Compound & Space group & System & Theory & Calculated band gap [eV] \\
\hline
orthorhombic As1 Cd2 P3 Sn2 & Fmm2, #42 & - & HSE06 & 0.44 \\
hexagonal zirconium niobium ruthenium carbide (ZrNbRuC) & P$\bar{6}$m2, #187 & (11$\bar{2}$0) surface, 4.7 Å thick layer & HSE06 & 0.00 \\
monoclinic Al1 As4 B1 Ga2 (0 1 0) & Cm, #8 & 9.6 Å thick layer & HISS & 1.47 \\
rhombohedral Sr-Pt-Al compound Sr$_{2}$PtAl (11$\bar{2}$0) & R3m, #160 & 4.3 Å thick layer & HSE06 & 0.00 \\